{"compound": "FeOsZn", "space_group": "P4/nmm", "method": "r²SCAN", "remark": "metallic, and in good metals electrons carry most of the heat", "Pugh's ductility index (B/G)": 1.70, "longitudinal sound velocity [km/s]": 4.87, "S-wave velocity V_S [km/s]": 2.80, "average elastic wave velocity v_m [km/s]": 3.10, "Debye characteristic temperature [K]": 389, "glass limit of κ_lat [W/m·K]": 1.0}
{"compound": "Zr3Cu4Ga4", "space_group": "Immm, no. 71", "method": "r²SCAN", "remark": "metallic, and in good metals electrons carry most of the heat", "Pugh's ductility index (B/G)": 1.79, "longitudinal sound velocity [km/s]": 5.53, "S-wave velocity V_S [km/s]": 3.13, "average elastic wave velocity v_m [km/s]": 3.48, "Debye characteristic temperature [K]": 413, "glass limit of κ_lat [W/m·K]": 1.0}